- anatase titania, point defect Ni(Ti), M_tot = 2 μ_B at q = +2, M_tot = 1 μ_B at q = +1: HISS (remark: the same atoms are lower as another defect; the host also self-traps holes; such values missed their lab check) optical ionization energy (vertical) for hole detrapping from charge +2 2.52 eV
- HfZrO4 in Pc, S on O's site, on the O site with 2 Hf + 1 Zr neighbours at a mean 2.11 Å, net spin 0 μB at charge +2 and 1 μB at charge +1, in a metastable form at charge +1: HSE06 (remark: a lower electronic state was found; one charge is never the lowest (negative U); the host also self-traps holes; such energies were too low in their lab check) optical ionization energy (vertical) for hole detrapping from charge +2 5.22 eV
- monoclinic zirconium oxide, point defect Cl(O), 3-fold Zr-coordinated O site, mean distance 2.09 Å, total magnetic moment 0 μB for q = +3 and 1 μB for q = +2, metastable configuration for q = +2: HISS (remark: it has rearranged away from the named sites; the same atoms are lower as another defect; one charge is never the lowest (negative U); the host also self-traps holes; such values missed their lab check) optical ionization energy (vertical) for hole detrapping from charge +3 5.04 eV
- monoclinic hafnium dioxide, Si(Hf)–v(O) center, 3-fold Hf-coordinated O site, mean distance 2.08 Å, total magnetic moment 0 μB for q = -2 and 1 μB for q = -3, metastable configuration for q = -3: HISS (remark: a lower electronic state was found; it has rearranged away from the named sites; one charge is never the lowest (negative U); such values missed their lab check) vertical absorption energy for exciting an electron from the defect at charge -3 to the conduction band 1.57 eV
- β-Ga2O3 in C2/m, Se on O's site, on the O site with 3 Ga neighbours at a mean 1.91 Å, net spin 1 μB at charge +3 and 0 μB at charge +2: HSE06 (remark: one charge is never the lowest (negative U); the host also self-traps holes; such energies were too low in their lab check) optical ionization energy (vertical) for hole detrapping from charge +3 2.04 eV
- bixbyite indium sesquioxide, F(i)–H(i) center, M_tot = 1 μ_B at q = +1, M_tot = 0 μ_B at q = 0: DD-r²SCAN (remark: the host also self-traps holes; such values missed their lab check) optical ionization energy (vertical) for hole detrapping from charge +1 1.91 eV
- alpha-aluminium oxide in R-3c, #167, point defect Si(Al), μ_tot(q = 0) = 1 μB, μ_tot(q = -1) = 0 μB, q = -1 in a metastable atomic configuration: HSE06 (remark: one charge is never the lowest (negative U); such energies were too low in their lab check) vertical absorption energy for exciting an electron from the defect at charge -1 to the conduction band 3.08 eV, vertical emission energy for recombination of a valence band hole with the defect in charge state -1 5.04 eV
- C-type yttrium(III) oxide, point defect Sb(Y), 6-fold O-coordinated Y site, mean distance 2.28 Å, total magnetic moment 0 μB for q = 0 and 1 μB for q = -1, metastable configuration for q = 0: HISS (remark: one charge is never the lowest (negative U); such values missed their lab check) vertical absorption energy for exciting an electron from the defect at charge -1 to the conduction band 3.30 eV
- indium gallium zinc oxide in P2/m, #10, W(In)–Zn(Ga) center, cations ordered, In site, first shell of 6 O with mean distance 2.19 Å, m_tot = 0 μB at q = +2 and 1 μB at q = +1: HSE06 (remark: such energies were too low in their lab check) vertical absorption energy for exciting an electron from the defect at charge +1 to the conduction band 1.73 eV, vertical emission energy for recombination of a valence band hole with the defect in charge state +1 1.29 eV
- zinc-blende boron nitride, point defect B(i), M_tot = 0 μ_B at q = +3, M_tot = 1 μ_B at q = +2: r²SCAN (remark: one charge is never the lowest (negative U); such energies were too low in their lab check) vertical absorption energy for exciting an electron from the defect at charge +2 to the conduction band 4.80 eV, vertical emission energy for recombination of a valence band hole with the defect in charge state +2 0.20 eV
- tetragonal SrTiO3 in I4/mcm, W on Ti's site, net spin 0 μB at charge +2 and 1 μB at charge +1: HSE06 (remark: depends on the cell's size; may include a distortion of the host itself; such energies were too low in their lab check) vertical absorption energy for exciting an electron from the defect at charge +1 to the conduction band 0.89 eV, vertical emission energy for recombination of a valence band hole with the defect in charge state +1 2.46 eV
- wurtzite BeO in P63mc, B on Be's site, net spin 0 μB at charge -1 and 1 μB at charge -2: r²SCAN (remark: it has rearranged away from the named sites; one charge is never the lowest (negative U); such energies were too low in their lab check) vertical absorption energy for exciting an electron from the defect at charge -2 to the conduction band 3.16 eV, vertical emission energy for recombination of a valence band hole with the defect in charge state -2 5.39 eV
- rutile SnO2 in P42/mnm, vacancy of O, net spin 0 μB at charge +2 and 1 μB at charge +1: HSE06 (remark: such energies were too low in their lab check) vertical absorption energy for exciting an electron from the defect at charge +1 to the conduction band 1.35 eV, vertical emission energy for recombination of a valence band hole with the defect in charge state +1 1.51 eV
- hexagonal lanthanum(III) oxide, point defect Sn(La), μ_tot(q = -1) = 0 μB, μ_tot(q = -2) = 1 μB, q = -1 in a metastable atomic configuration: r²SCAN (remark: one charge is never the lowest (negative U); one charge would lose its carrier to a band; such energies were too low in their lab check) vertical absorption energy for exciting an electron from the defect at charge -2 to the conduction band 1.74 eV
- 4H-carborundum, C(Si)–F(C) center, occupying the hexagonal Si and quasi-cubic (k) C sites, and after gaining an electron the hexagonal C and hexagonal Si sites, net magnetization 1 μB in charge state -2 and 0 μB in charge state -3, metastable in charge state -3: HISS (remark: one charge is never the lowest (negative U); such values missed their lab check) vertical absorption energy for exciting an electron from the defect at charge -3 to the conduction band 0.74 eV, vertical emission energy for recombination of a valence band hole with the defect in charge state -3 2.95 eV
- low quartz (silicon dioxide), C(O)–Cu(i) center, μ_tot(q = -2) = 1 μB, μ_tot(q = -3) = 0 μB, q = -3 in a metastable atomic configuration: DD-r²SCAN (remark: one charge is never the lowest (negative U); an unsure charge correction; such values missed their lab check) vertical absorption energy for exciting an electron from the defect at charge -3 to the conduction band 3.19 eV, vertical emission energy for recombination of a valence band hole with the defect in charge state -3 7.39 eV
- aluminium nitride, point defect C(Al), M_tot = 0 μ_B at q = +1, M_tot = 1 μ_B at q = 0: HISS (remark: such values missed their lab check) vertical absorption energy for exciting an electron from the defect at charge 0 to the conduction band 3.79 eV, vertical emission energy for recombination of a valence band hole with the defect in charge state 0 2.83 eV